Simulation summary

| crystal | space group | system | functional | remark | specific surface energy [J m-2] |
|---|---|---|---|---|---|
| ZrTiSi₄(110) slab | Pmma | 7.6 Å thin film | PET-OMAD-S (machine-learned potential) | - | 1.8 |
| In₂Ga₂N₃As(010) slab | Cm | 6.8 Å thin film | r2SCAN meta-GGA | - | 0.6 |
| GaAl₄PSb₄(100) slab | Imm2 | 6.4 Å thin film | HISS | doubtful: it includes the strain energy of another functional's geometry | 0.7 |
| RbNbCl₆(112̄0) slab | R3̄ | 14.1 Å thin film | r2SCAN meta-GGA | - | 0.1 |